Crystal  Space group  System  Functional  Remark  Result
orthorhombic Si6W2Zr  No. 21  -  r²SCAN+rVV10  doubtful: the average over energy may be far from the value at the Fermi level itself, and can even change the other way  near-Fermi-level density of states (DOS, window half-width ≈ 0.2 eV) 0.233 states/eV per atom
hexagonal AsTa2  No. 189  -  PBEsol  -  near-Fermi-level density of states (DOS, window half-width ≈ 0.2 eV) 0.473 states/eV per atom
Ti4O2PSe  P-6m2  on the lattice of Ti4C2PSe  TPSS  -  near-Fermi-level density of states (DOS, window half-width ≈ 0.2 eV) 0.709 states/eV per atom
tetragonal AsBi3Ga4  No. 121  -  LDA  -  near-Fermi-level density of states (DOS, window half-width ≈ 0.2 eV) 0.066 states/eV per atom
orthorhombic cupric telluride  -  +4.5% equibiaxial strain in (001)  LDA  -  near-Fermi-level density of states (DOS, window half-width ≈ 0.2 eV) 0.439 states/eV per atom; mean Fermi speed 6.003 10⁵ m/s; average of the two in-plane principal stresses (tension taken as positive) 3.037 GPa
WPtCd  P4/nmm  +3% biaxial strain in the (001) plane, other dimensions held  r2SCAN  -  near-Fermi-level density of states (DOS, window half-width ≈ 0.2 eV) 0.520 states/eV per atom; E_strain 39.52 meV/atom; average of the two in-plane principal stresses (tension taken as positive) 11.04 GPa
CaYC4  Cmmm  -  r2SCAN  -  near-Fermi-level density of states (DOS, window half-width ≈ 0.2 eV) 0.147 states/eV per atom
In2GaBSb4  Pmm2  -  PBEsol  -  near-Fermi-level density of states (DOS, window half-width ≈ 0.2 eV) 0.071 states/eV per atom; GH 26.74 GPa; aggregate Young's modulus Y (VRH) 68.65 GPa; Poisson's ratio (Hill) 0.283; empirical Vickers hardness estimate 4.038 GPa; speed of sound (longitudinal, polycrystalline) 3.896 km s⁻¹